PBEsol predicts that Sc2S [P63mc] has an energy of formation of -1.31 eV per atom.
r2SCAN predicts that lead indium niobate [Fm-3m] has an energy of formation of -2.01 eV per atom.
HSE06 predicts that HfTi2Cr2N5 [R-3m] (remark: not the ground state) has an energy of formation of -1.34 eV per atom.
SevenNet-l3i5+D3(BJ) (machine-learned potential) predicts that Sc2CF2 [R-3m] has an energy of formation of -2.46 eV per atom.
PBEsol gives HoSb2O4Cl [P4/mmm] an energy of formation of -2.09 eV per atom.
LDA gives SrTaF7 [P21/m] (remark: doubtful: it includes the strain energy of another functional's geometry) an energy of formation of -3.93 eV per atom.
SevenNet-l3i5+D3(BJ) (machine-learned potential) predicts that TeP2O6F2 [P-3] has an energy of formation of -1.98 eV per atom.
PET-OMat-S (machine-learned potential) gives TlCu2InCl6 [R-3] an energy of formation of -0.99 eV per atom.
HSE06 predicts that Fe3GaAl2 [P4/mmm] (remark: doubtful: it includes the strain energy of another functional's geometry) has an energy of formation of 0.10 eV per atom.
rVV10 gives C2H4Sb4 [P21/c] an energy of formation of 0.69 eV per atom.
PET-MAD-S 1.6 (machine-learned potential) predicts that hafnium disulfide [P63/mmc] (remark: doubtful: it includes the strain energy of another functional's geometry) has an energy of formation of -1.58 eV per atom.
RPA@r2SCAN predicts that CrAs2 [C2/m] has an energy of formation of -0.18 eV per atom.